* thermal ALD of ruthenium films on Ru(101̄5) from RuO₄, with Si₂H₆ as the second reactant, doses: 10 Pa for 2 s then 100 Pa for 10 s, with 5 s purges: a mean-field microkinetic model on RPBE//rev-vdW-DF2 (worse than guessing on published processes) (remark: this model missed its lab check; every site acts as a step edge in the model; saturation is unsure, as dense layers rebuild the surface; etching, with solid SiO2 favoured; that may be false, as this functional puts deposition too far uphill; etching may be this functional's error) net Ru gain per ALD cycle at a substrate temperature of 300 °C -3.0 atoms/nm², net Ru gain per ALD cycle at a substrate temperature of 400 °C -58 atoms/nm²
* RuF₅/SiH₃N(CH₃)₂ thermal ALD process for RuSi on Ru/Si-terminated RuSi(110) (CsCl structure), doses: 10 Pa for 2 s then 100 Pa for 10 s, with 5 s purges: a mean-field microkinetic model on rev-vdW-DF2 (worse than guessing on published processes) (remark: this model missed its lab check; some by-products' volatility is assumed; saturation is unsure, as dense layers rebuild the surface; by-products leave only because the model's crowding weakens their binding; self-limited growth, off the film's composition, with solid C favoured; the outcome rests on a by-product's vapour pressure, which is very unsure) net Ru gain per ALD cycle at a substrate temperature of 100 °C 2.6 atoms/nm², net Si gain per ALD cycle at a substrate temperature of 100 °C 0.31 atoms/nm²